DFT results

1. ordered NiGe0.25Si0.75 in Pm, No. 6: DFT-PBEsol mean distance from the Ni site to its 10 nearest neighbours 2.485 Å